{"formula": "Li6NBr3", "sg": "Ibca, No. 73", "case": "native lithium interstitial, under the most favorable growth conditions for the defect", "xc": "r²SCAN with HSE06 band edges", "defect formation energy with E_F halfway between the VBM and CBM [eV]": -0.43}
{"formula": "ordered BeTe0.5Se0.5", "sg": "I-42d, No. 122", "case": "selenium-on-tellurium antisite defect, under the most favorable growth conditions for the defect", "xc": "r²SCAN with HSE06 band edges", "formation energy in the 0 charge state with the Fermi level at the valence band maximum [eV]": 0.05}